Computed values

cyclo[C(CHC)CHCHCHCH]* → CHCHC(CHC)CHCH* on Co(0001) / rev-vdW-DF2 (remark: not checked against measurements) / reaction energy with each species adsorbed separately: 0.28 eV
F on O's site in amorphous InGaZnO4 of low density (4.75 g/cm³), at an O site originally bonded to Ga at 1.82 Å, In at 2.06 Å, In at 2.11 Å / r2SCAN (remark: a learned potential made the glass; not checked against measurements; one site in one model) / energy change on filling the oxygen vacancy from ½F2 (charge 0 before and +1 after, Fermi level at the conduction band edge, negative if favourable): -4.26 eV / energy change on filling the oxygen vacancy from ½F2 (charge +2 before and +1 after, Fermi level at the conduction band edge, negative if favourable): -4.46 eV
α-cristobalite SiO2(101) with 4.9 single silanols per nm², etch step (*O)2TiF2 + HCl(g) → (*O)TiClF2 + *OH (HCl breaking the Ti-O back bond; once the site has reacted with 1 HF; Ti in place of the reacting Si atom; the site also has a dative bond to *OH), 1.63 nm² cell / HSE06-D3(BJ)//r2SCAN+rVV10 / calculated initial thin-slab band gap including surface states: 6.01 eV / vacuum-referenced highest occupied eigenvalue of the slab prior to the step: -9.24 eV / energy of the lowest unoccupied state of the initial slab, referenced to vacuum: -3.23 eV / calculated energy gap E_g of the thin slab with its surface states after reaction, before product desorption: 4.88 eV
gas-phase reaction GaCl2(NHEt) → GaCl2(NH2) + C2H4 / r2SCAN-D4//PBE0-D3(BJ) (remark: not checked against measurements) / enthalpy of activation at 298 K (one step): 274.0 kJ/mol
amorphous SiOCN containing 11 atomic percent hydrogen (modeled as Si40O40N18C10H14), one CO2 molecule, at one cell's bottleneck, in a ring of 8 Si, 1 C, 2 N and 5 O atoms, centred 2.17 Å from the nearest atom of the undisturbed glass, closest contact C to H 2.35 Å / PBE0-D3(BJ) on r2SCAN+rVV10 geometries (remark: not checked against measurements; the glass is a bond-switching model; for the intact gas, which may also react with the glass) / activation energy of permeability (peak of the lowest-barrier path across the glass, gas-phase reference): 0.04 eV / diffusion activation energy E_D (maximum along the most favourable pathway through the glass, measured from the most stable site): 0.48 eV
t-HfO2 (101) slab in vacuum (P42/nmc, 5 cation layers), indexed on a 3.6 × 3.6 × 5.2 Å cell, with 1 HCl taken up on each face per 45 Å² cell / r2SCAN+rVV10 (remark: not checked against measurements) / effective coordination number (ECoN) of cation layer 1, counted from the surface (average of the two surfaces): 5.9 / effective coordination number (ECoN) of cation layer 2, counted from the surface (average of the two surfaces): 6.8 / effective coordination number (ECoN) of cation layer 3, counted from the surface (average of the two surfaces): 6.8
IrSi in Pnma, no. 62, (111) slab, outer planes as cut: Ir/Si2/Ir/Si at depths of 0.0/0.1/0.2/0.5 Å, axes: 5.6 × 3.3 × 6.3 Å / rev-vdW-DF2 (remark: not checked against measurements) / surface energy per unit area: 2.33 J m⁻²
Ti3B4 in Immm, (010) top surface, current in that plane and perpendicular to [100], single crystal with fully diffuse surfaces / r2SCAN + a Boltzmann size-effect model (remark: not checked against measurements; its bulk resistivity comes from a calculation that missed its lab check) / resistivity of a 5 nm wide square wire at 295 K: 66.2 uOhm cm / resistivity of a 10 nm wide square wire at 295 K: 43.0 uOhm cm / resistivity of a 20 nm wide square wire at 295 K: 30.9 uOhm cm
AlN in P63mc, no. 186, (10-10) cleavage through a layer of substitutional Ga on Al sites, wurtzite structure, 1.62 Ga per nm² or 1 per 4 primitive cells of the plane, neutral cell, cut between atomic planes 1.79 Å apart, with Al and N outermost on both sides / r2SCAN (remark: not checked against measurements; may depend on the slab's thickness) / relaxed ΔW_sep per Ga atom (bulk-to-surface E_seg, negative if embrittling): -0.30 eV / relative change in relaxed work of separation with respect to the pure crystal: -1.6 % / relaxed work of separation W_sep (both surfaces combined): 4.77 J m⁻²
GaAl7N8 in Cm, Er on Ga's site, an ordered alloy, with the pure elements as reservoirs / rev-vdW-DF2 with HSE06 band edges (remark: the guest's 4f shell is frozen; not checked against measurements) / formation energy with the Fermi level at midgap: -0.38 eV / preferred defect charge q with the electron chemical potential at mid-gap: 0.00 e
gaseous In(iBu), name: isobutylindium / ωB97M-V//ωB97X-D3(BJ) (remark: not checked against measurements) / EA_ad: 0.19 eV
the gas-phase ion-pair formation e⁻ + CH2=CHCN → CH2CCN⁺ + H⁻ + e⁻, parent molecule: acrylonitrile / ωB97M-V//ωB97X-D3(BJ) (remark: not checked against measurements) / E_th (thermochemical, 0 K): 12.92 eV
Ir in Fm-3m, no. 225, open [11-2] step on the (111) surface, unreconstructed, one layer high, from the vicinal (132) surface with terraces 5.4 Å wide, for the Ir atom with 8 neighbours within 3.25 Å / PBEsol / outward relaxation perpendicular to the vicinal surface relative to the bulk-terminated position: -0.11 Å / mean signed deviation of bond lengths from their bulk values: -1.7 % / ε_d − E_F (occupied states only): -3.11 eV
(0001) surface of β-Si3N4 bearing 6.0 NH2 and 6.0 NH per square nanometer, band of the Si-N stretch of NH2 bonded to Si (mixed with the motion of the slab's own bonds; one mode per cell) at the reacting site after the step N-H* + Hf(NEtMe)4 → N-Hf(NEtMe)3* + HNEtMe, 1.5 nm² cell / rev-vdW-DF2 (remark: not checked against measurements; the product may have lower forms) / out-of-plane IR intensity per cell: 0.2 km/mol
neutral O atom interacting with a neutral La atom in vacuum, lowest electronic state found, classical scattering by the repulsive part of the potential, by centre-of-mass energy / scalar-relativistic PBE0 (remark: not checked against measurements) / momentum-transfer cross section at 100 eV: 2.98 Å² / momentum-transfer cross section at 300 eV: 1.90 Å² / momentum-transfer cross section at 1000 eV: 0.931 Å²
the gas-phase reaction TiCp2H2 → TiCp2H + H / r2SCAN-D4//PBE0-D3(BJ) (remark: not checked against measurements) / bond dissociation enthalpy at 298 K: 228.9 kJ/mol